According to HSE03, the (001) surface of Ca2AsH [P4/nmm] (8.1 Å film) has an E_vac − E_VBM of 3.29 eV.